Relaxed structures from a DFT study of an adlayer of EtCp on Al/Ru-terminated RuAl(110)

They can include metastable forms and reference structures, such as a clean host or a free molecule. Learned potentials proposed many of the starting structures, and made any amorphous part.

A slab (Al56C35H45Ru56), relaxed in rev-vdW-DF2 with the first 56 atoms held:
192
Lattice="14.6617 0 0 -4.8872 12.0953 0 0 0 27.5" pbc="T T F"
Al 3.665 0 6
Al 10.996 0 6
Ru 1.222 0.864 6
Ru 8.553 0.864 6
Al 6.109 1.728 6
Al 13.44 1.728 6
Ru 3.665 2.592 6
Ru 10.996 2.592 6
Al 1.222 3.456 6
Al 8.553 3.456 6
Ru -1.222 4.32 6
Ru 6.109 4.32 6
Al 3.665 5.184 6
Al 10.996 5.184 6
Ru 1.222 6.048 6
Ru 8.553 6.048 6
Al -1.222 6.912 6
Al 6.109 6.912 6
Ru 3.665 7.776 6
Ru 10.996 7.776 6
Al 1.222 8.639 6
Al 8.553 8.639 6
Ru -1.222 9.503 6
Ru 6.109 9.503 6
Al -3.665 10.367 6
Al 3.665 10.367 6
Ru 1.222 11.231 6
Ru 8.553 11.231 6
Al 0 0 8.116
Al 7.331 0 8.116
Ru 4.887 0.864 8.116
Ru 12.218 0.864 8.116
Al 2.444 1.728 8.116
Al 9.774 1.728 8.116
Ru 0 2.592 8.116
Ru 7.331 2.592 8.116
Al 4.887 3.456 8.116
Al 12.218 3.456 8.116
Ru 2.444 4.32 8.116
Ru 9.774 4.32 8.116
Al 0 5.184 8.116
Al 7.331 5.184 8.116
Ru -2.444 6.048 8.116
Ru 4.887 6.048 8.116
Al 2.444 6.912 8.116
Al 9.774 6.912 8.116
Ru 0 7.776 8.116
Ru 7.331 7.776 8.116
Al -2.444 8.639 8.116
Al 4.887 8.639 8.116
Ru 2.444 9.503 8.116
Ru 9.774 9.503 8.116
Al 0 10.367 8.116
Al 7.331 10.367 8.116
Ru -2.444 11.231 8.116
Ru 4.887 11.231 8.116
Ru 1.225 0.859 10.233
Ru 8.552 0.86 10.19
Ru 3.678 2.592 10.238
Ru 10.992 2.568 10.226
Al 1.231 3.445 10.24
Al 8.549 3.456 10.182
Ru -1.214 4.303 10.184
Ru 6.097 4.341 10.203
Al 3.658 5.193 10.247
Al 11.003 5.184 10.164
Ru 1.233 6.035 10.2
Ru 8.55 6.058 10.187
Al -1.218 6.907 10.196
Al 6.1 6.917 10.236
Ru 3.659 7.772 10.215
Ru 10.99 7.792 10.215
Al 1.215 8.639 10.183
Ru -1.219 9.506 10.205
Ru 6.119 9.485 10.219
Al 3.668 10.367 10.19
Ru 1.217 11.252 10.236
Al 3.676 0.006 10.293
Al 6.125 1.748 10.253
Al 13.409 1.702 10.265
Al 8.563 8.65 10.268
Al -3.654 10.384 10.253
Ru 8.551 11.229 10.259
Al 6.098 12.071 10.26
Al 4.853 3.562 12.245
Ru 9.821 4.36 12.248
Al 7.374 5.138 12.219
Al -0.036 5.203 12.247
Al 7.354 0.016 12.283
Al 14.618 0.06 12.272
Al 2.477 1.67 12.274
Al 9.727 1.718 12.266
Al 12.249 3.398 12.252
Ru 12.199 5.995 12.257
Al 2.462 6.882 12.315
Al 9.745 6.933 12.254
Ru 0.034 7.773 12.295
Al -2.396 8.603 12.251
Al 4.871 8.681 12.306
Ru 2.416 9.475 12.268
Al 7.349 10.297 12.285
Al -0.025 10.419 12.281
Ru 0.002 2.61 12.377
Ru 7.372 2.618 12.39
Ru 2.367 4.323 12.418
Ru 4.894 6.123 12.435
Ru 7.291 7.737 12.423
Ru 4.844 11.221 12.417
Ru 12.126 0.804 12.534
Ru 4.956 0.967 12.501
Ru 9.824 9.528 12.48
Ru -2.451 11.174 12.521
C 6.75 6.174 14.144
C 5.007 2.557 14.289
C 6.444 2.946 14.327
C 1.874 3.023 14.348
H 7.41 5.3 14.282
H 0.346 6.944 14.336
C 11 8.784 14.302
C -2.47 9.722 14.306
C 10.209 10.935 14.348
C 9.845 0.143 14.402
C 7.186 1.718 14.389
C 5.73 11.034 14.386
C 7.154 11.447 14.372
C 6.197 0.581 14.486
C 10.811 1.309 14.472
C 0.47 2.625 14.5
C 12.134 0.763 14.646
C 4.889 1.161 14.596
H 2.643 2.303 14.631
H 9.611 3.132 14.637
H 4.239 3.264 14.602
C 1.987 4.442 14.622
C 5.354 6.073 14.612
C 7.304 7.43 14.64
H 11.1 7.743 14.623
C 9.813 9.557 14.564
C -2.981 11.064 14.576
H 7.913 10.745 14.699
H 9.572 11.762 14.676
H -1.541 9.396 14.787
C -0.242 3.834 14.851
H 6.738 3.796 14.945
H 4.945 5.111 14.932
H 8.354 7.462 14.931
H 5.416 10.129 14.903
H 2.486 10.892 14.891
H 8.915 0.166 14.957
H 0.225 1.666 14.96
H 8.092 1.697 14.983
H 11.324 3.328 14.962
C 0.65 4.912 14.963
H 2.879 4.917 15.029
H 2.773 8.581 14.984
H 4.048 0.694 15.083
C 10.478 2.638 15.123
H -1.301 3.878 15.097
H 8.936 9.208 15.105
H 0.756 10.709 15.129
H 12.944 1.277 15.166
H -1.872 6.179 15.155
C 0.29 6.31 15.298
C 1.594 11.416 15.271
C 5.153 7.207 15.504
C 6.287 7.992 15.51
H 2.148 0.698 15.898
C -1.105 6.489 15.887
H 1.062 6.76 15.942
C -2.589 11.7 15.902
C 3.103 8.604 16.039
H -1.292 7.543 16.141
H 6.44 8.867 16.144
H -1.519 11.512 16.085
H 3.685 9.525 16.19
H 3.323 6.469 16.312
C 3.945 7.376 16.377
C 10.224 2.492 16.631
H 2.206 8.666 16.675
H 9.378 1.82 16.838
H -1.235 5.887 16.8
C 1.75 11.749 16.764
H 7.498 0.316 16.94
H -4.441 11.323 17.028
H 5.741 0.171 17.141
H 11.11 2.079 17.139
H 9.993 3.47 17.079
H -3.25 10.007 17.123
C -3.365 11.101 17.088
H 4.271 7.445 17.43
H 1.899 10.84 17.362
H -2.989 11.515 18.036

A slab (Al56C35H45Ru56), relaxed in rev-vdW-DF2 with the first 56 atoms held:
192
Lattice="14.6617 0 0 -4.8872 12.0953 0 0 0 27.5" pbc="T T F"
Al 3.665 0 6
Al 10.996 0 6
Ru 1.222 0.864 6
Ru 8.553 0.864 6
Al 6.109 1.728 6
Al 13.44 1.728 6
Ru 3.665 2.592 6
Ru 10.996 2.592 6
Al 1.222 3.456 6
Al 8.553 3.456 6
Ru -1.222 4.32 6
Ru 6.109 4.32 6
Al 3.665 5.184 6
Al 10.996 5.184 6
Ru 1.222 6.048 6
Ru 8.553 6.048 6
Al -1.222 6.912 6
Al 6.109 6.912 6
Ru 3.665 7.776 6
Ru 10.996 7.776 6
Al 1.222 8.639 6
Al 8.553 8.639 6
Ru -1.222 9.503 6
Ru 6.109 9.503 6
Al -3.665 10.367 6
Al 3.665 10.367 6
Ru 1.222 11.231 6
Ru 8.553 11.231 6
Al 0 0 8.116
Al 7.331 0 8.116
Ru 4.887 0.864 8.116
Ru 12.218 0.864 8.116
Al 2.444 1.728 8.116
Al 9.774 1.728 8.116
Ru 0 2.592 8.116
Ru 7.331 2.592 8.116
Al 4.887 3.456 8.116
Al 12.218 3.456 8.116
Ru 2.444 4.32 8.116
Ru 9.774 4.32 8.116
Al 0 5.184 8.116
Al 7.331 5.184 8.116
Ru -2.444 6.048 8.116
Ru 4.887 6.048 8.116
Al 2.444 6.912 8.116
Al 9.774 6.912 8.116
Ru 0 7.776 8.116
Ru 7.331 7.776 8.116
Al -2.444 8.639 8.116
Al 4.887 8.639 8.116
Ru 2.444 9.503 8.116
Ru 9.774 9.503 8.116
Al 0 10.367 8.116
Al 7.331 10.367 8.116
Ru -2.444 11.231 8.116
Ru 4.887 11.231 8.116
Ru 1.225 0.861 10.232
Ru 8.551 0.871 10.181
Ru 3.678 2.591 10.243
Ru 10.993 2.572 10.227
Al 1.238 3.449 10.235
Al 8.542 3.457 10.183
Ru -1.208 4.306 10.182
Ru 6.08 4.342 10.201
Al 3.652 5.202 10.242
Al 11.005 5.19 10.172
Ru 1.229 6.035 10.193
Ru 8.549 6.05 10.204
Al -1.218 6.912 10.203
Ru 3.654 7.801 10.208
Ru 10.994 7.801 10.212
Al 1.204 8.638 10.176
Ru -1.226 9.51 10.205
Ru 6.114 9.481 10.24
Al 3.673 10.387 10.182
Ru 1.213 11.25 10.226
Al 3.672 0.007 10.295
Al 6.119 1.749 10.253
Al 13.408 1.699 10.257
Al 6.106 6.917 10.26
Al 8.556 8.63 10.289
Al -3.655 10.389 10.253
Ru 8.551 11.22 10.258
Al 6.098 12.071 10.259
Al 12.255 3.412 12.244
Ru 9.816 4.328 12.25
Al 7.347 5.113 12.212
Al 9.792 6.926 12.248
Ru 2.42 9.49 12.239
Al 7.352 0.015 12.251
Al 14.615 0.071 12.265
Al 2.478 1.678 12.274
Al 9.721 1.699 12.258
Al 4.857 3.556 12.271
Al -0.025 5.219 12.265
Ru 12.215 6.002 12.266
Al 2.466 6.88 12.281
Ru 0.05 7.793 12.3
Al -2.393 8.609 12.265
Al 4.892 8.66 12.309
Al 7.355 10.287 12.278
Al -0.037 10.423 12.274
Ru 0.003 2.624 12.362
Ru 7.362 2.606 12.391
Ru 2.365 4.327 12.419
Ru 4.891 6.132 12.429
Ru 4.839 11.222 12.424
Ru 12.143 0.808 12.524
Ru 4.957 0.95 12.504
Ru 7.365 7.662 12.536
Ru 9.833 9.538 12.485
Ru -2.46 11.188 12.539
C 9.838 0.334 14.32
C 4.953 2.462 14.302
C 6.367 2.927 14.308
C 1.828 3.057 14.336
C 10.985 8.834 14.328
C -2.483 9.769 14.341
C 10.208 10.995 14.333
C 10.87 1.439 14.411
C 7.182 1.751 14.391
C 5.616 5.928 14.425
C 7.105 6.014 14.35
H 0.473 7.033 14.426
C 5.144 7.299 14.445
C 5.633 11.173 14.4
C 7.088 11.499 14.384
C 6.266 0.555 14.488
C 0.41 2.723 14.503
H 9.72 3.289 14.523
C 6.379 8.166 14.482
C 12.15 0.813 14.633
C 4.928 1.059 14.611
H 2.56 2.294 14.608
H 4.165 3.132 14.642
C 2.014 4.466 14.63
H 7.773 5.171 14.554
C 7.54 7.344 14.638
C 9.798 9.622 14.559
C -2.987 11.115 14.597
H 9.564 11.824 14.647
H 11.078 7.798 14.667
H 7.82 10.771 14.727
H 2.617 10.865 14.714
H -1.556 9.44 14.822
H 8.913 0.418 14.871
H 11.437 3.452 14.888
H 6.625 3.792 14.912
C -0.229 3.955 14.929
H 3.555 8.691 14.92
H 6.344 9.159 14.903
H 0.146 1.768 14.963
H 8.066 1.818 15.017
C 10.572 2.785 15.039
H 2.936 4.878 15.048
C 0.702 4.986 15.025
H 0.907 10.64 15.046
H 4.113 0.529 15.076
H 5.136 5.168 15.05
H 3.13 6.998 15.107
H 8.479 7.584 15.131
H 8.927 9.313 15.13
H 5.222 10.424 15.081
H 12.978 1.292 15.155
H -1.285 4.046 15.174
H -1.771 6.347 15.249
C 1.741 11.353 15.183
C 3.944 7.717 15.276
C 0.396 6.398 15.376
H 2.153 0.769 15.896
C -2.627 11.767 15.925
C -0.988 6.62 15.978
H 1.181 6.81 16.034
H -1.135 7.677 16.245
H -1.575 11.543 16.163
C 10.279 2.675 16.542
H 9.411 2.029 16.745
C 1.999 11.56 16.683
C 4.268 7.801 16.773
H 7.737 0.141 16.861
H -1.133 6.014 16.886
H 10.064 3.668 16.967
H 5.053 8.546 16.976
H -4.535 11.485 16.986
H 11.143 2.252 17.077
H -3.405 10.123 17.145
C -3.472 11.22 17.09
H 4.622 6.831 17.155
H 2.23 10.599 17.17
H 1.117 11.995 17.179
H 3.375 8.088 17.35
H -3.116 11.633 18.044

A slab (Al56C49H63Ru56), relaxed in rev-vdW-DF2 with the first 56 atoms held:
224
Lattice="14.6617 0 0 -4.8872 12.0953 0 0 0 27.5" pbc="T T F"
Al 3.665 0 6
Al 10.996 0 6
Ru 1.222 0.864 6
Ru 8.553 0.864 6
Al 6.109 1.728 6
Al 13.44 1.728 6
Ru 3.665 2.592 6
Ru 10.996 2.592 6
Al 1.222 3.456 6
Al 8.553 3.456 6
Ru -1.222 4.32 6
Ru 6.109 4.32 6
Al 3.665 5.184 6
Al 10.996 5.184 6
Ru 1.222 6.048 6
Ru 8.553 6.048 6
Al -1.222 6.912 6
Al 6.109 6.912 6
Ru 3.665 7.776 6
Ru 10.996 7.776 6
Al 1.222 8.639 6
Al 8.553 8.639 6
Ru -1.222 9.503 6
Ru 6.109 9.503 6
Al -3.665 10.367 6
Al 3.665 10.367 6
Ru 1.222 11.231 6
Ru 8.553 11.231 6
Al 0 0 8.116
Al 7.331 0 8.116
Ru 4.887 0.864 8.116
Ru 12.218 0.864 8.116
Al 2.444 1.728 8.116
Al 9.774 1.728 8.116
Ru 0 2.592 8.116
Ru 7.331 2.592 8.116
Al 4.887 3.456 8.116
Al 12.218 3.456 8.116
Ru 2.444 4.32 8.116
Ru 9.774 4.32 8.116
Al 0 5.184 8.116
Al 7.331 5.184 8.116
Ru -2.444 6.048 8.116
Ru 4.887 6.048 8.116
Al 2.444 6.912 8.116
Al 9.774 6.912 8.116
Ru 0 7.776 8.116
Ru 7.331 7.776 8.116
Al -2.444 8.639 8.116
Al 4.887 8.639 8.116
Ru 2.444 9.503 8.116
Ru 9.774 9.503 8.116
Al 0 10.367 8.116
Al 7.331 10.367 8.116
Ru -2.444 11.231 8.116
Ru 4.887 11.231 8.116
Ru 1.247 0.835 10.22
Ru 8.559 0.855 10.187
Al 6.113 1.727 10.25
Al 13.438 1.701 10.229
Ru 3.674 2.592 10.234
Ru 10.997 2.588 10.226
Al 8.54 3.442 10.207
Al 1.274 3.48 10.242
Ru -1.208 4.291 10.205
Ru 6.117 4.304 10.2
Al 3.655 5.171 10.217
Al 10.997 5.169 10.219
Ru 8.561 6.048 10.246
Al -1.248 6.867 10.241
Al 6.157 6.948 10.219
Ru 10.999 7.748 10.205
Ru 3.659 7.765 10.188
Al 8.543 8.635 10.218
Ru -1.205 9.46 10.22
Ru 6.114 9.527 10.222
Al 3.647 10.349 10.202
Al -3.629 10.373 10.215
Ru 1.213 11.223 10.234
Ru 8.554 11.235 10.25
Al -1.216 12.082 10.233
Al 11.013 0.02 10.267
Ru 1.221 6.051 10.253
Al 1.217 8.627 10.283
Al 7.272 0.071 12.249
Al 9.8 1.645 12.23
Al 2.399 1.83 12.244
Al 12.158 3.521 12.238
Al 4.923 8.579 12.202
Al -2.519 8.712 12.231
Ru 0.003 2.575 12.301
Al 4.948 3.445 12.273
Al 0.011 5.107 12.27
Al 7.266 5.248 12.27
Ru 4.896 6.072 12.268
Al 9.78 6.921 12.295
Al 2.389 6.991 12.263
Ru 9.758 9.525 12.294
Al 0.051 10.27 12.269
Al 7.242 10.468 12.273
Al -4.834 12.078 12.323
Ru 4.836 0.907 12.427
Ru 7.384 2.628 12.421
Ru 9.649 4.315 12.367
Ru 12.123 6.016 12.439
Ru 2.509 9.53 12.441
Ru 4.739 11.233 12.352
Ru -0.14 7.688 12.471
Ru -2.344 11.246 12.454
Ru 12.25 0.96 12.594
Ru 2.564 4.423 12.594
Ru 7.368 7.891 12.562
C 9.046 2.663 14.091
C 4.226 9.661 14.084
C -0.013 1.501 14.247
H 9.763 1.83 14.248
C 9.769 8.346 14.164
H 5.013 8.897 14.229
C -0.893 10.882 14.211
C 0.319 11.765 14.241
C 3.353 1.003 14.333
C 12.542 2.527 14.285
C -0.644 2.791 14.284
C 4.01 4.025 14.318
C 5.023 5.128 14.252
C -1.44 5.628 14.284
C 2.844 5.959 14.317
C -0.106 6.282 14.261
C 4.276 6.35 14.284
C 8.669 7.319 14.273
C -1.684 7.916 14.327
C 7.671 9.37 14.337
C 9.142 9.624 14.296
C 13.534 0.499 14.373
C 4.788 1.003 14.523
C -2.435 6.63 14.526
C -0.263 7.688 14.548
C 4.593 11.012 14.548
H 1.292 11.383 14.538
C -2.067 11.711 14.493
H 2.747 1.865 14.621
C 7.703 2.416 14.643
H 11.846 3.293 14.632
C 9.473 3.991 14.575
H 0.739 5.705 14.596
H 8.88 6.298 14.575
H -2.159 8.856 14.614
C 12.302 1.165 14.72
H 4.31 3.064 14.708
C 2.714 4.558 14.704
H 6.002 4.999 14.713
H 2.13 6.696 14.687
C 7.443 7.975 14.691
H 10.703 8.198 14.68
C 2.905 9.356 14.666
H -0.804 9.937 14.741
H 6.987 10.126 14.737
H 5.629 11.27 14.732
H 0.916 1.338 14.786
H 10.513 4.232 14.77
H -1.544 4.705 14.838
H 4.592 7.223 14.841
H 8.827 11.627 14.81
H 7.409 1.387 14.859
H -0.211 3.567 14.904
H 2.657 8.332 14.931
H 5.409 1.754 14.998
H 9.622 10.309 14.99
H 0.434 8.324 15.094
C 8.499 4.367 15.582
C 3.617 11.357 15.573
C 7.48 3.448 15.653
H -3.037 10.264 15.744
C 2.664 10.376 15.686
C -2.868 11.355 15.736
H -3.865 11.814 15.738
C 11.469 6.408 15.847
H 10.497 1.191 15.947
H 1.857 2.991 15.941
C 1.976 4.087 15.938
H 6.424 6.526 15.948
H 10.452 6.814 15.881
C 6.684 7.593 15.939
C 11.545 0.855 15.991
H 0.958 4.503 15.988
H 11.363 5.322 15.997
H 5.745 8.166 16.02
H 8.576 0.136 16.22
H 6.643 11.866 16.184
H 5.432 3.408 16.344
H 8.6 5.215 16.262
H 0.63 10.14 16.37
C 6.456 3.413 16.748
C 1.649 10.24 16.782
C -2.404 6.969 17.041
H -2.33 8.068 17.002
C -2.149 11.761 17.033
H 2.866 0.759 17.093
H 6.472 1.26 17.121
H 12.219 2.64 17.067
H -1.377 6.57 17.069
H 1.884 8.086 17.126
H -1.148 11.308 17.097
C 12.238 1.545 17.179
C 2.709 4.523 17.218
H 2.84 5.617 17.239
H 8.488 7.367 17.169
C 7.537 7.923 17.177
H 7.781 8.997 17.212
H 13.292 1.232 17.256
H 3.706 4.067 17.287
H 6.541 4.342 17.339
H 1.645 11.159 17.391
C 6.617 2.2 17.674
C 1.926 9.031 17.691
H -2.727 11.44 17.914
H 11.761 6.701 17.986
H 11.734 1.291 18.123
H 7.622 2.177 18.122
H 2.137 4.23 18.111
H 6.998 7.665 18.101
H 2.925 9.105 18.146
H 5.876 2.225 18.488
H 1.18 8.968 18.498

A slab (Al56C49H63Ru56), relaxed in rev-vdW-DF2 with the first 56 atoms held:
224
Lattice="14.6617 0 0 -4.8872 12.0953 0 0 0 27.5" pbc="T T F"
Al 3.665 0 6
Al 10.996 0 6
Ru 1.222 0.864 6
Ru 8.553 0.864 6
Al 6.109 1.728 6
Al 13.44 1.728 6
Ru 3.665 2.592 6
Ru 10.996 2.592 6
Al 1.222 3.456 6
Al 8.553 3.456 6
Ru -1.222 4.32 6
Ru 6.109 4.32 6
Al 3.665 5.184 6
Al 10.996 5.184 6
Ru 1.222 6.048 6
Ru 8.553 6.048 6
Al -1.222 6.912 6
Al 6.109 6.912 6
Ru 3.665 7.776 6
Ru 10.996 7.776 6
Al 1.222 8.639 6
Al 8.553 8.639 6
Ru -1.222 9.503 6
Ru 6.109 9.503 6
Al -3.665 10.367 6
Al 3.665 10.367 6
Ru 1.222 11.231 6
Ru 8.553 11.231 6
Al 0 0 8.116
Al 7.331 0 8.116
Ru 4.887 0.864 8.116
Ru 12.218 0.864 8.116
Al 2.444 1.728 8.116
Al 9.774 1.728 8.116
Ru 0 2.592 8.116
Ru 7.331 2.592 8.116
Al 4.887 3.456 8.116
Al 12.218 3.456 8.116
Ru 2.444 4.32 8.116
Ru 9.774 4.32 8.116
Al 0 5.184 8.116
Al 7.331 5.184 8.116
Ru -2.444 6.048 8.116
Ru 4.887 6.048 8.116
Al 2.444 6.912 8.116
Al 9.774 6.912 8.116
Ru 0 7.776 8.116
Ru 7.331 7.776 8.116
Al -2.444 8.639 8.116
Al 4.887 8.639 8.116
Ru 2.444 9.503 8.116
Ru 9.774 9.503 8.116
Al 0 10.367 8.116
Al 7.331 10.367 8.116
Ru -2.444 11.231 8.116
Ru 4.887 11.231 8.116
Ru 1.246 0.835 10.22
Ru 8.559 0.855 10.187
Al 6.112 1.727 10.25
Al 13.437 1.701 10.23
Ru 3.674 2.592 10.234
Ru 10.997 2.589 10.226
Al 8.54 3.443 10.207
Al 1.274 3.48 10.243
Ru -1.208 4.291 10.205
Ru 6.117 4.304 10.2
Al 3.655 5.171 10.217
Al 10.997 5.169 10.219
Ru 8.561 6.048 10.245
Al -1.248 6.867 10.241
Al 6.157 6.948 10.219
Ru 10.999 7.748 10.205
Ru 3.659 7.765 10.188
Al 8.543 8.635 10.218
Ru -1.205 9.46 10.22
Ru 6.114 9.527 10.222
Al 3.647 10.349 10.202
Al -3.629 10.373 10.214
Ru 1.213 11.223 10.234
Ru 8.554 11.235 10.25
Al -1.216 12.082 10.234
Al 11.013 0.02 10.267
Ru 1.221 6.051 10.253
Al 1.217 8.627 10.283
Al 7.272 0.071 12.249
Al 9.799 1.646 12.23
Al 2.399 1.83 12.244
Al 12.158 3.521 12.237
Al 4.923 8.579 12.202
Al -2.519 8.712 12.23
Ru 0.002 2.574 12.302
Al 4.948 3.445 12.273
Al 0.011 5.107 12.271
Al 7.266 5.249 12.27
Ru 4.897 6.072 12.268
Al 9.78 6.922 12.295
Al 2.389 6.991 12.263
Ru 9.758 9.525 12.294
Al 0.051 10.27 12.269
Al 7.241 10.468 12.273
Al -4.834 12.079 12.324
Ru 4.836 0.908 12.428
Ru 7.383 2.628 12.421
Ru 9.65 4.316 12.368
Ru 12.123 6.016 12.44
Ru 2.509 9.53 12.441
Ru 4.738 11.233 12.352
Ru -0.14 7.688 12.471
Ru -2.345 11.246 12.454
Ru 12.249 0.961 12.595
Ru 2.564 4.423 12.594
Ru 7.368 7.892 12.562
C 9.046 2.664 14.091
C 4.228 9.661 14.085
C -0.016 1.498 14.249
H 9.763 1.831 14.247
C 9.769 8.346 14.165
H 5.015 8.898 14.229
C -0.894 10.882 14.211
C 0.319 11.765 14.241
C 3.353 1.003 14.333
C 12.542 2.529 14.284
C -0.643 2.79 14.284
C 4.011 4.026 14.318
C 5.024 5.129 14.252
C -1.438 5.628 14.284
C 2.845 5.959 14.317
C -0.105 6.284 14.262
C 4.276 6.35 14.284
C 8.668 7.32 14.273
C -1.685 7.915 14.326
C 7.672 9.371 14.337
C 9.143 9.625 14.297
C 13.528 0.5 14.377
C 4.788 1.002 14.523
C -2.435 6.629 14.526
C -0.264 7.69 14.548
C 4.594 11.012 14.549
H 1.291 11.382 14.538
C -2.067 11.711 14.493
H 2.747 1.865 14.621
C 7.702 2.415 14.643
H 11.848 3.298 14.628
C 9.472 3.991 14.576
H 0.74 5.708 14.599
H 8.878 6.298 14.575
H -2.161 8.856 14.612
C 12.298 1.169 14.722
H 4.311 3.064 14.709
C 2.714 4.559 14.704
H 6.003 4.999 14.714
H 2.131 6.697 14.686
C 7.442 7.976 14.691
H 10.703 8.197 14.682
C 2.906 9.355 14.666
H -0.805 9.937 14.741
H 6.987 10.127 14.737
H 5.629 11.271 14.733
H 0.913 1.334 14.786
H 10.512 4.234 14.771
H -1.541 4.705 14.839
H 4.592 7.224 14.84
H 8.819 11.628 14.815
H 7.41 1.386 14.858
H -0.209 3.565 14.904
H 2.659 8.331 14.93
H 5.409 1.753 14.998
H 9.623 10.311 14.989
H 0.432 8.327 15.093
C 8.498 4.367 15.583
C 3.618 11.357 15.574
C 7.48 3.447 15.653
H -3.037 10.264 15.744
C 2.665 10.375 15.686
C -2.867 11.354 15.737
H -3.864 11.815 15.741
C 11.468 6.405 15.845
H 10.49 1.199 15.943
H 1.866 2.991 15.945
C 1.977 4.088 15.939
H 6.423 6.527 15.947
H 10.446 6.802 15.874
C 6.684 7.594 15.939
C 11.537 0.864 15.991
H 0.957 4.498 15.986
H 11.373 5.32 16.001
H 5.746 8.168 16.021
H 8.576 0.135 16.222
H 6.635 11.875 16.188
H 5.432 3.396 16.346
H 8.599 5.214 16.263
H 0.63 10.143 16.368
C 6.456 3.411 16.749
C 1.65 10.237 16.782
C -2.414 6.98 17.04
H -2.352 8.079 16.996
C -2.145 11.758 17.033
H 2.873 0.756 17.093
H 6.491 1.26 17.132
H 12.206 2.654 17.062
H -1.384 6.591 17.073
H 1.873 8.081 17.116
H -1.145 11.303 17.095
C 12.225 1.559 17.178
C 2.708 4.532 17.217
H 2.826 5.627 17.239
H 8.488 7.365 17.168
C 7.537 7.922 17.177
H 7.783 8.995 17.213
H 13.279 1.249 17.261
H 3.71 4.086 17.284
H 6.535 4.343 17.335
H 1.649 11.154 17.394
C 6.627 2.203 17.681
C 1.92 9.023 17.685
H -2.722 11.439 17.914
H 11.75 6.711 17.984
H 11.718 1.309 18.122
H 7.632 2.191 18.13
H 2.14 4.232 18.111
H 6.998 7.664 18.101
H 2.92 9.089 18.14
H 5.885 2.226 18.494
H 1.175 8.961 18.492
